First-principles data

According to ωB97X-D3(BJ), the gas-phase silylation AlCl3 + SiH2Cl2 → Al(SiHCl2)Cl2 + HCl has a Δ‡S at 298 K and 1 bar (singlet PES, referenced to separated reactants) of -152.2 J/(mol K) and a zero-point energy correction to the activation enthalpy from separated reactants (singlet pathway) of -6.5 kJ mol⁻¹.
According to ωB97X-D3(BJ), the gas-phase reaction CH3CH2OH + Si(NH2)4 → NH3 + Si(NH2)3(OCH2CH3) (second reactant: a molecular model of an amino group; surface modeled: silicon nitride) has a Δ‡S at 298 K and 1 bar (singlet PES, referenced to separated reactants) of -167.4 J/(mol K) and a zero-point energy correction to the activation enthalpy from separated reactants (singlet pathway) of -1.2 kJ mol⁻¹.
At the ωB97X-D3(BJ) level, gas-phase silyl group transfer between TaBr5 and SiHCl3 producing Ta(SiCl3)Br4 and HBr shows a Δ‡S at 298 K and 1 bar (singlet PES, referenced to separated reactants) of -180.6 J/(mol K) and a zero-point energy correction to the activation enthalpy from separated reactants (singlet pathway) of -4.5 kJ mol⁻¹.
At the ωB97X-D3(BJ) level, the gas-phase reaction Si(CH3)3(N(CH3)2) + SiH(NH2)3 → SiH(CH3)3 + Si(NH2)3(N(CH3)2) (second reactant: a molecular model of a hydride on nitride; surface modeled: silicon nitride) shows a Δ‡S at 298 K and 1 bar (singlet PES, referenced to separated reactants) of -223.7 J/(mol K) and a zero-point energy correction to the activation enthalpy from separated reactants (singlet pathway) of 12.2 kJ mol⁻¹.
According to ωB97X-D3(BJ), the gas-phase reaction HfCpCl3 + HOSiH2OSiH2OH → Hf(OSiH2OSiH2OH)CpCl2 + HCl (second reactant: a molecular model of a pair of neighbouring silanols; surface modeled: silica) (remark: another of the model's groups binds in the highest saddle, which may lie too low) has a Δ‡S at 298 K and 1 bar (singlet PES, referenced to separated reactants) of -239.6 J/(mol K) and a zero-point energy correction to the activation enthalpy from separated reactants (singlet pathway) of -1.4 kJ mol⁻¹.
At the ωB97X-D3(BJ) level, the gas-phase reaction Hf(MeCp)2(CH3)2 + cyclo[NHSiH2NHSiH2] → Hf(cyclo[NSiH2NHSiH2])(MeCp)(CH3)2 + MeCpH (second reactant: a molecular model of a silazane ring of two Si; surface modeled: silicon nitride; MeCpH: 1-methylcyclopentadiene) (remark: a structure keeps a stray imaginary mode) shows a Δ‡S at 298 K and 1 bar (singlet PES, referenced to separated reactants) of -181.8 J/(mol K) and a zero-point energy correction to the activation enthalpy from separated reactants (singlet pathway) of -9.3 kJ mol⁻¹.
At the ωB97X-D3(BJ) level, the gas-phase addition OsO4 + HCl → OsO3(OH)Cl shows a Δ‡S at 298 K and 1 bar (singlet PES, referenced to separated reactants) of -129.2 J/(mol K) and a zero-point energy correction to the activation enthalpy from separated reactants (singlet pathway) of 1.0 kJ mol⁻¹.
According to ωB97X-D3(BJ), the gas-phase reaction HfCp2Cl2 + SiH(OSiH3)3 → Hf(Si(OSiH3)3)CpCl2 + CpH (second reactant: a molecular model of a hydride; surface modeled: silica) has a Δ‡S at 298 K and 1 bar (singlet PES, referenced to separated reactants) of -215.9 J/(mol K) and a zero-point energy correction to the activation enthalpy from separated reactants (singlet pathway) of 3.6 kJ mol⁻¹.